Calculated properties

monoclinic Na2Cu2Se3 (C2/m)
functional: r²SCAN
⟨V_Bader⟩(Na): 9.4 Å³
⟨V_Bader⟩(Cu): 14.0 Å³
⟨V_Bader⟩(Se): 32.5 Å³

rhombohedral Mg12In6Al (R-3)
functional: r²SCAN
⟨V_Bader⟩(Mg): 9.8 Å³
⟨V_Bader⟩(In): 49.2 Å³
⟨V_Bader⟩(Al): 33.6 Å³

monoclinic Li2MnNpS4 (P2/m)
functional: r²SCAN
⟨V_Bader⟩(Li): 3.8 Å³
⟨V_Bader⟩(Mn): 11.8 Å³
⟨V_Bader⟩(Np): 18.4 Å³
⟨V_Bader⟩(S): 28.8 Å³

orthorhombic TaCrP (Pnma)
functional: r²SCAN
⟨V_Bader⟩(Ta): 13.8 Å³
⟨V_Bader⟩(Cr): 10.2 Å³
⟨V_Bader⟩(P): 16.3 Å³

orthorhombic FeF2 (iron(II) fluoride) (Pbca)
functional: r²SCAN+U
⟨V_Bader⟩(Fe): 9.7 Å³
⟨V_Bader⟩(F): 12.1 Å³

C20H18O2 (P-1)
functional: r²SCAN+rVV10
⟨V_Bader⟩(C): 9.9 Å³
⟨V_Bader⟩(H): 6.3 Å³
⟨V_Bader⟩(O): 15.8 Å³

monoclinic BaBe(AsO4)F (Cc)
functional: r²SCAN
⟨V_Bader⟩(Ba): 24.4 Å³
⟨V_Bader⟩(Be): 1.3 Å³
⟨V_Bader⟩(As): 7.4 Å³
⟨V_Bader⟩(O): 14.8 Å³
⟨V_Bader⟩(F): 14.4 Å³

tetragonal Y8In (I4/mmm)
functional: r²SCAN
⟨V_Bader⟩(Y): 30.4 Å³
⟨V_Bader⟩(In): 43.7 Å³

tetragonal Ca4Bi2N (I4/mmm)
functional: r²SCAN+rVV10
⟨V_Bader⟩(Ca): 14.6 Å³
⟨V_Bader⟩(Bi): 54.3 Å³
⟨V_Bader⟩(N): 19.2 Å³

hexagonal Nb5Pt3O (P63/mcm)
functional: r²SCAN
⟨V_Bader⟩(Nb): 13.2 Å³
⟨V_Bader⟩(Pt): 21.4 Å³
⟨V_Bader⟩(O): 9.5 Å³

orthorhombic CsK2MgBr5 (Immm)
functional: r²SCAN+rVV10
⟨V_Bader⟩(Cs): 39.5 Å³
⟨V_Bader⟩(K): 21.9 Å³
⟨V_Bader⟩(Mg): 5.8 Å³
⟨V_Bader⟩(Br): 41.2 Å³

SrCa4InAl5 (P-6m2)
functional: r²SCAN
⟨V_Bader⟩(Sr): 21.5 Å³
⟨V_Bader⟩(Ca): 16.8 Å³
⟨V_Bader⟩(In): 58.0 Å³
⟨V_Bader⟩(Al): 28.7 Å³

orthorhombic Sc2TiPd5 (Pbam)
functional: r²SCAN
⟨V_Bader⟩(Sc): 10.1 Å³
⟨V_Bader⟩(Ti): 10.0 Å³
⟨V_Bader⟩(Pd): 19.9 Å³

Cs2Ca3Cl8 (C2/m)
functional: r²SCAN+rVV10
⟨V_Bader⟩(Cs): 38.6 Å³
⟨V_Bader⟩(Ca): 13.2 Å³
⟨V_Bader⟩(Cl): 36.4 Å³

NaSnBrF2 (P21/m)
functional: r²SCAN
⟨V_Bader⟩(Na): 9.0 Å³
⟨V_Bader⟩(Sn): 23.7 Å³
⟨V_Bader⟩(Br): 38.9 Å³
⟨V_Bader⟩(F): 15.3 Å³

orthorhombic Sc7Pd2Se2 (Imm2)
functional: r²SCAN
⟨V_Bader⟩(Sc): 13.9 Å³
⟨V_Bader⟩(Pd): 35.5 Å³
⟨V_Bader⟩(Se): 29.6 Å³